{"compound": "Zr3SiO8", "space_group": "No. 10", "system": "fixed Sn3SiO8 cell", "method": "HSE06@PBE", "calculated smallest direct gap [eV]": 4.736}
{"compound": "Mo3TiC4", "space_group": "No. 12", "system": "+0.5% (001) biaxial strain", "method": "PBEsol", "volume [Å³ per atom]": 10.1}
{"compound": "SnSSe", "system": "sheet, on the lattice of TiSSe", "method": "PBEsol", "remark": "doubtful", "electron affinity [eV]": 4.89}
{"compound": "ScAgO2", "space_group": "No. 166", "system": "fixed KScO2 cell", "method": "LDA", "remark": "without LO-TO splitting", "highest zone-center phonon [cm⁻¹]": 494}
{"compound": "Ga2Al2GeO8", "space_group": "C2/m", "system": "at 3 GPa", "method": "PBEsol", "longest distance from Ge to its first shell of neighbours [Å]": 1.941, "change in volume [%]": -1.840}
{"compound": "Mo2W2S3Se5", "space_group": "No. 156", "method": "HSE03", "calculated band gap [eV]": 0.86}
{"compound": "GaIn2YN4", "space_group": "No. 139", "method": "PBE", "remark": "doubtful", "density of states within about 0.2 eV of the Fermi level [states/eV per atom]": 0.007}
{"compound": "Pb4SSe2Te", "space_group": "No. 8", "method": "MACE-MPA-0 (machine-learned potential)", "remark": "without LO-TO splitting", "highest zone-center phonon [cm⁻¹]": 165}
{"compound": "AlBN2", "space_group": "No. 187", "method": "PBE+D3", "electron effective mass [electron masses]": 0.81}
{"compound": "AlGaZnSe4", "space_group": "No. 82", "method": "r2SCAN+D4", "calculated band gap [eV]": 2.54}
{"compound": "cubic spinel In2CdO4", "system": "-3% equibiaxial strain in (110), other strain components zero", "method": "RPBE", "calculated smallest direct gap [eV]": 1.139}
{"compound": "AgCoMo3Nb3", "space_group": "No. 146", "method": "MACE-MPA-0 (machine-learned potential)", "remark": "without LO-TO splitting", "highest zone-center phonon [cm⁻¹]": 209}
{"compound": "C", "space_group": "No. 227", "system": "pressure: 1.5 GPa", "method": "PET-OMAD-S (machine-learned potential)", "longitudinal speed of sound in a polycrystal [km/s]": 17.25, "transverse speed of sound in a polycrystal [km/s]": 11.53, "elastic Debye temperature [K]": 2113, "experiment": "C (diamond, 3-layer polytype, Fd-3m) at ambient pressure: Debye temperature 1860 K (calorimetric, fitted where Cm = half of 3R); C (diamond, Fd-3m) at ambient pressure: longitudinal speed of sound 18.3 km/s, transverse speed of sound 12.3 km/s"}
{"compound": "Ni6CoMn", "space_group": "No. 123", "system": "[110] axis strained uniaxially by -3%", "method": "MEAM (force field)", "energy relative to the unstrained cell [meV/atom]": 8.081, "uniaxial stress, positive in tension [GPa]": -8.158}
{"compound": "hcp Re", "system": "+3% equibiaxial strain in (11-20), other strain components zero", "method": "PET-OMat-S (machine-learned potential)", "energy relative to the unstrained cell [meV/atom]": 62.71, "mean in-plane stress, positive in tension [GPa]": 20.23}
{"compound": "Sn3Ge5", "space_group": "P3m1", "system": "-1% biaxial strain in the (0001) plane", "method": "PBEsol", "strain normal to the (0001) plane [%]": 0.393}